| crystal | symmetry | system | theory | remark | result |
|---|---|---|---|---|---|
| BiSbS2O2 | Cmcm | - | MACE-MPA-0 (machine-learned potential) | - | Debye characteristic temperature from elastic data 265.1 K |
| TaTlKCsSe4 | I222 | - | TPSS | - | electron effective mass 1.04 m_0 |
| MgCaCs2Sb2 | P-4m2 | on the lattice of Cs2CaMgBi2 | HSE06 | - | calculated bandgap energy 1.64 eV |
| In5As2PSO2 | Pmm2 | - | r2SCAN+rVV10 | doubtful: the cell and its end members may not have kept one structure | enthalpy of mixing ΔH_mix from the Pmm2 end members In5As3SO2 and In5P3SO2 2.644 meV per atom |
| Au2Mn | I4/mmm | - | HSE06 | - | frequency of the lowest Γ-point optical mode (negative values denote imaginary frequencies) 97.85 1/cm |
| Sn2TiTe6 | C2/m | - | rev-vdW-DF2 | - | frequency of the lowest Γ-point optical mode (negative values denote imaginary frequencies) 23.22 1/cm |
| CuFr5O2Se | P4/mmm | - | PBEsol | - | elastic modulus C33 41.08 GPa; elastic modulus C44 4.11 GPa; ν_VRH 0.353; polycrystalline longitudinal sound velocity 2.173 km s⁻¹; S-wave velocity of the polycrystalline material 1.036 km s⁻¹; Debye characteristic temperature from elastic data 104.1 K |
| ZnTi4 | I4/mmm | -2.4% biaxial strain in the (100) plane | PBEsol | - | D(E) averaged from about 0.2 eV below to about 0.2 eV above EF 1.162 states/eV per atom; ΔE vs. the undeformed cell 10.77 meV per atom; average in-plane stress (tensile positive) -4.469 GPa |
| RbClF6 | R-3m | on the lattice of RbBrF6 | r2SCAN | without LO-TO splitting | ω_max(Γ) 584 1/cm |
| In2SeBr4 | I4/mmm | - | r2SCAN | - | frequency of the highest optical mode at Γ in the computed cell 159.3 1/cm |
| AlFrO2 | Fd-3m | - | TASK | doubtful | hole effective mass (harmonic mean over directions) 1.709 m_0 |
| HgCd2SeTe2 | P3m1 | - | PET-OMAD-S (machine-learned potential) | - | frequency of the lowest Γ-point optical mode (negative values denote imaginary frequencies) 21.56 1/cm; directionally averaged lattice thermal conductivity κL at 300 K 1.193 W m-1 K-1; lattice thermal conductivity κ⊥ (normal to c) at 300 K 1.322 W m-1 K-1; lattice thermal conductivity κL along c at 300 K 0.934 W m-1 K-1; directionally averaged lattice thermal conductivity at 300 K without isotope scattering 1.198 W m-1 K-1 |
| Mo5Hf | P4/mmm | - | HSE06 | - | average volume per atom 16.3 Å³/atom |
| Zn3BeSeTe3 | Amm2 | - | PBEsol | - | frequency of the lowest Γ-point optical mode (negative values denote imaginary frequencies) 45.53 1/cm |
| Al4NbTi | Amm2 | - | HSE12 | - | calculated bandgap energy 0.00 eV |
| BiNa2Cs | Pmmn | - | rVV10 | - | D(E) averaged from about 0.2 eV below to about 0.2 eV above EF 0.158 states/eV per atom |